Computed values

[r²SCAN+rVV10] hydroxylated monoclinic ZrO2(-111) with 4.5 μ-OH per nm², after adsorbing 6.0 HF/nm², 1.33 nm² cell (remark: a rebuilt layer, which a real surface needn't reach; from a provisional projection): baseline mean ICOHP per surviving O–Zr back bond, prior to modification, surface O that goes on to bond 1 added H = -4.14 eV, ⟨ICOHP⟩ of intact O–Zr backbonds, after modification, surface O with 1 added H = -2.86 eV